a-Si–P–Al–O (19.2 at.% Si, 8.8 at.% P, 4.6 at.% Al and 67.4 at.% O) was studied in r2SCAN+rVV10 (remark: a learned potential made the glass), where its average Z*(Al) equals 2.73 e, its average Z*(O) equals -1.57 e, its average Z*(P) equals 3.49 e and its average Z*(Si) equals 3.25 e. Within HSE06, a-Sr–Al–Si–Ta–O (14.1 at.% Sr, 8 at.% Al, 8 at.% Si, 8 at.% Ta and 62 at.% O) (remark: a learned potential made the glass) is found to have a calculated electronic gap counting tail states of 5.096 eV. Within r2SCAN with HSE06's shift, a-InGePSe (atomic ratio In:Ge:P:Se = 8:20:12:60) (remark: a learned potential made the glass; this method failed a lab check: Tauc gap, between like materials) is found to have a calculated Tauc gap of 1.555 eV. Within r2SCAN+rVV10, amorphous Si30Te70 oxide (remark: a learned potential made the glass) is found to have a harmonic vibrational heat capacity per unit mass at 100 K of 0.194 kJ/(kg K), a harmonic vibrational heat capacity per unit mass at 150 K of 0.274 kJ/(kg K), a harmonic vibrational heat capacity per unit mass at 200 K of 0.335 kJ/(kg K), a harmonic vibrational heat capacity per unit mass at 250 K of 0.383 kJ/(kg K), a harmonic vibrational heat capacity per unit mass at 300 K of 0.420 kJ/(kg K) and a harmonic vibrational heat capacity per unit mass at 400 K of 0.470 kJ/(kg K). a-SiAsTeSe (atomic ratio Si:As:Te:Se = 9:34:17.1:39.9) was studied in a learned potential, where its specific mass equals 4.244 g cm⁻³, its number density n equals 31.426 atoms/nm³ and its average coordination number equals 2.539. a-SiC₀.₆₉₅ (ρ = 2.474 g/cm³) was studied in r2SCAN+rVV10 (remark: a learned potential made the glass), where its p equals -7.2 GPa. Within r2SCAN+rVV10, a-Ta–Bi–Ti–O (18.6 at.% Ta, 10.9 at.% Bi, 2.6 at.% Ti and 67.9 at.% O) (remark: a learned potential made the glass) is found to have a harmonic vibrational heat capacity per unit mass at 100 K of 0.131 kJ/(kg K), a harmonic vibrational heat capacity per unit mass at 150 K of 0.184 kJ/(kg K), a harmonic vibrational heat capacity per unit mass at 200 K of 0.225 kJ/(kg K), a harmonic vibrational heat capacity per unit mass at 250 K of 0.256 kJ/(kg K), a harmonic vibrational heat capacity per unit mass at 300 K of 0.279 kJ/(kg K) and a harmonic vibrational heat capacity per unit mass at 400 K of 0.309 kJ/(kg K). a-Si–Sr–Ta–O (20.2 at.% Si, 8 at.% Sr, 6.6 at.% Ta and 65.1 at.% O) was studied in r2SCAN (remark: a learned potential made the glass), where its energy of formation (E_form) equals -3.037 eV per atom. a-Hf–Ti–Sc–O (25.1 at.% Hf, 5.1 at.% Ti, 3.7 at.% Sc and 66 at.% O) was studied in r2SCAN+rVV10 (remark: a learned potential made the glass), where its specific mass equals 8.23 g cm⁻³. a-CuTiNiN (atomic ratio Cu:Ti:Ni:N = 63:14:7:16) was studied in r2SCAN (remark: a learned potential made the glass; the alloy has partly unmixed; some cells are partly ordered; this method failed its lab check), where its total thermal conductivity λ at T = 600 K equals 11.9 W/(m·K). a-Sn–Zn–Hf–O (22.5 at.% Sn, 8.7 at.% Zn, 5.1 at.% Hf and 63.8 at.% O) was studied in r2SCAN+rVV10 (remark: a learned potential made the glass; this method failed its lab check; its conductivities tend to be low), where its κ_AF(600 K) equals 0.927 W/(m·K). Within r2SCAN+rVV10, amorphous Si75B25 oxynitride with 65% N (remark: a learned potential made the glass) is found to have a harmonic vibrational heat capacity per unit mass at 100 K of 0.199 kJ/(kg K), a harmonic vibrational heat capacity per unit mass at 150 K of 0.353 kJ/(kg K), a harmonic vibrational heat capacity per unit mass at 200 K of 0.495 kJ/(kg K), a harmonic vibrational heat capacity per unit mass at 250 K of 0.621 kJ/(kg K), a harmonic vibrational heat capacity per unit mass at 300 K of 0.730 kJ/(kg K) and a harmonic vibrational heat capacity per unit mass at 400 K of 0.898 kJ/(kg K).